{"formula": "dissociation step [Au(C6H5N3)(H2O)]⁺ = [Au(C6H4N3)(H2O)] + H⁺ (aqueous)", "case": "ligand, in any protonation state: benzotriazole", "xc": "ωB97M-V/SMD//B3LYP-D4 with 12 explicit outer waters", "remark": "this method missed its lab check; the method's mean absolute error on like measurements is 1.6 log units", "pKa (25 °C)": 3.3, "ΔG°_rxn(25 °C) [kJ/mol]": 18.9}
{"formula": "bismuth diffusion along the Σ5 (210)[001] symmetric tilt grain boundary in fcc copper", "xc": "RPBE", "remark": "the same calculation in r2SCAN missed its lab check; may depend on the cell's width", "migration energy of the Bi interstitial or interstitialcy along [001] [eV]": 1.13, "migration energy of the Bi interstitial or interstitialcy along [1-20] [eV]": 1.13}
{"formula": "In2O3 (amorphous)", "case": "O atom (bonded to 4 In; 2.30 Å from the defect) at an O vacancy holding one H (charge +1; as H on metal; the missing O was bonded to 4 In; nearest metals In at 1.9 Å, In at 2.2 Å, In at 2.2 Å, In at 2.7 Å and In at 3.4 Å)", "xc": "r²SCAN", "remark": "not checked against measurements; a learned potential made the glass; without the cell's charged background, about 0.2 eV higher per unit of positive charge; with the core hole its sign may differ", "initial-state O 1s core-level shift (CLS) from the mean O binding energy in the defect-free film [eV]": -0.12, "initial-state contribution to the O 1s binding energy shift, referenced to the same atom with no defect present [eV]": -0.04}
{"formula": "NbN", "sg": "P-6m2, #187", "case": "V_Nb–F complex", "xc": "RPBE on rescaled r²SCAN geometries", "remark": "not checked against measurements", "common logarithm of the vacancy content per matrix atom that puts half of the F in F–vacancy complexes at 100 °C": -38.7, "common logarithm of the vacancy content per matrix atom that puts half of the F in F–vacancy complexes at 400 °C": -21.9, "common logarithm of the vacancy content per matrix atom that puts half of the F in F–vacancy complexes at 800 °C": -14.1}
{"formula": "zirconium in place of an nickel atom in amorphous Ni50Ta50", "case": "average over sites", "xc": "PBEsol on r²SCAN geometries", "remark": "not checked against measurements; a learned potential made the glass; only 2 sites gave a value", "energy of substitution with Zr and Ni chemical potentials taken from the bulk elements [eV]": 1.23}
{"formula": "clean Ge(001)-(2×1) surface", "case": "reaction GeH3SiH3(g) → GeH2SiH3* + H* (dissociative adsorption) at neighbouring atoms of two dimers in one row (bare Ge and bare Ge), 2.56 nm² supercell", "xc": "r²SCAN+rVV10", "product-state bond length of the newly formed Ge–Ge bond [Å]": 2.43, "new H-Ge bond length in the product [Å]": 1.55}
{"formula": "substitutional silicon (Si_Hf) near the interface in an amorphous HfO2-on-In3GaZn2O8 stack, both layers amorphous", "case": "d = 0.2 Å from interface 1 into a-In3GaZn2O8, local coordination 6 × O", "xc": "r²SCAN", "remark": "one site in one model; shallow levels aren't counted; includes a wider rearrangement of the stack", "stable defect charge at EF − EV = 0, with EV that of a-In3GaZn2O8 [e]": 2, "stable charge state at the CBM of amorphous In3GaZn2O8 [e]": 0.00}
{"formula": "amorphous phase of GeSe", "case": "reaction Ge-Ge + NH3 → Ge-NH2 + H-Ge of one molecule with one Ge-Ge bond, mean from a sample of 3 typical bonds", "xc": "PBE0-D3(BJ) on r²SCAN+rVV10 geometries", "remark": "barely checked against measurements; a learned potential made the glass; probably about 0.2 eV too low, to judge by coupled cluster on molecules; many such bonds gave no path; at some sites the attacked bond doesn't fully break; at some sites it includes a lasting rearrangement of the glass", "barrier height ΔE‡ relative to the infinitely separated molecule and glass [eV]": 2.35}
{"formula": "ordered In0.5Ga0.5As", "case": "Ga knock-on, CuAu-ordered zinc blende, PKA bonded to 4 As, 144-atom supercell, 0 K, recoil along [0.33 -1 -0.5], 25° from the nearest bond direction, impact parameter 1.0 Å to the As atom 2.3 Å ahead, single trajectory at E_PKA = 11.9 eV", "xc": "r²SCAN molecular dynamics", "displacement of the primary knock-on atom from its lattice site at 654.13 fs [Å]": 1.58, "displacement of the primary knock-on atom from its lattice site at 976.63 fs [Å]": 2.07}
{"formula": "amorphous Ga-Zn oxide (Ga:Zn = 1:2)", "case": "O atom (bonded to 1 Ga and 2 Zn; to 1 Ga and 3 Zn without the defect; 3.89 Å from the defect) at an O vacancy (charge 0; the missing O was bonded to 4 Zn; nearest metals Zn at 1.7 Å, Zn at 1.8 Å, Zn at 2.0 Å, Zn at 3.1 Å and Zn at 3.3 Å)", "xc": "r²SCAN", "remark": "such values missed their lab check; a learned potential made the glass", "C_Q (e²qQ/h) of ¹⁷O [MHz]": 4.38, "electric field gradient asymmetry parameter": 0.35}
{"formula": "rhombohedral perovskite LaAlO3", "case": "Ga_La defect", "xc": "r²SCAN", "number of unpaired electrons in the +2 charge state": 0.0, "number of unpaired electrons in the +1 charge state": 1, "number of unpaired electrons in the 0 charge state": 0.0, "number of unpaired electrons in the -2 charge state": 0.0}
{"formula": "Si0.5Ge0.5(100)-2×1 with one H saturating the dangling bond of each dimer atom", "case": "etch step H(g) → H (on the site's neighbour Ge), with the surface's Ge-Ge parted (the first reaction of H• near the Ge-Ge back bond of (*Ge)(*Si)(*SiH)GeH), near the site: one Ge that starts bonded to Si at 2.38, Ge at 2.44, Ge at 2.44 and Ge at 2.46 Å, 1.22 nm² cell", "xc": "r²SCAN+rVV10", "remark": "one random arrangement of the alloy", "newly formed Ge–H bond distance in the product state [Å]": 1.57}
{"formula": "α-cristobalite SiO2(101) surface with 4.9 single silanol groups per nm²", "case": "N atom (in C12H29HfN3; bonded to 2 C and Hf; N-C 1.38 to 1.46 Å, N-Hf 2.10 Å) of the adsorbed product of the step O-Hf(NEt2)3* + H → O-Hf(NEt2)2(NEtCHMe)* + H2 (earlier: Hf(NEt2)4 binds at O-H and loses NEt2 as HNEt2), surface coverage 0.61 nm⁻²", "xc": "PBEsol ΔSCF on r²SCAN+rVV10 geometries", "remark": "not checked against measurements; the product may have lower forms", "ΔBE N 1s vs. TDEAH(g), N bonded to 2 C and Hf [eV]": 0.83}
{"formula": "chd adsorbed on Al/Ru-terminated RuAl(110)", "case": "chd: 1,3-cyclohexadiene", "xc": "detailed balance with unit sticking on optB88-vdW//rev-vdW-DF2", "remark": "the same calculation in rev-vdW-DF2 missed its lab check on binding energies", "log10 k_des (s⁻¹) at 200 °C": -3.1, "log10 k_des (s⁻¹) at 300 °C": 0.5, "log10 k_des (s⁻¹) at 400 °C": 3.0}
{"formula": "single Pd atom inserted into an amorphous SiN:H network with 20 at.% H", "case": "q = 0, ensemble mean over amorphous models, lowest-energy site in each", "xc": "PBEsol on r²SCAN geometries", "remark": "not checked against measurements; the glass is a bond-switching model; the guest binds to a flaw of the glass in some cells", "heat of solution relative to bulk Pd [eV]": 0.94, "E_sol (ref. free Pd atom) [eV]": -3.50}
{"formula": "the reaction NH3* → NH2* + H* on Ir(211) precovered with 1.6 acac per nm²", "case": "1.82 nm² cell, acac: acetylacetonate", "xc": "r²SCAN+rVV10//rev-vdW-DF2", "remark": "the same calculation in rev-vdW-DF2 missed its lab check on clean surfaces' barriers; the layer has a lower arrangement that the search missed; counts from the reactant's rearranged layer; the search may have missed a lower arrangement of the layer; the clean surface's cell may differ in width", "ΔEa,app (covered − clean), with gas-phase reference states [eV]": 0.26}